trigonal In2O3 (No. 164) was studied in vdW-DF-C09, where its shear modulus (Hill average) equals 38.43 GPa, its Young's modulus (Hill average) equals 106.4 GPa, its elastic constant C11 equals 264.3 GPa, its elastic constant C12 equals 165.4 GPa and its elastic constant C13 equals 121.3 GPa. In the lab, In2O3 (phase not stated) shows a Young's modulus of 160.03 GPa (film, 298 K, crystallised by plasma bombardment at -800 V bias, on glass, 30 nm indentation depth, nanoindentation). Within PET-OMat-S (machine-learned potential), Zr2CrB2 (P4/mbm) (remark: not the ground state) is found to have a shear modulus (Hill average) of 112.7 GPa, a Young's modulus (Hill average) of 277.2 GPa, an elastic constant C11 of 278.1 GPa, an elastic constant C12 of 128.0 GPa, an elastic constant C13 of 98.81 GPa and an elastic constant C33 of 330.8 GPa.